Calculated properties

HSE06 run on Ba1 La1 O6 Ti2 [P4/mmm, no. 123] finished: density of states within about 0.2 eV of the Fermi energy = 0.223 states/eV per atom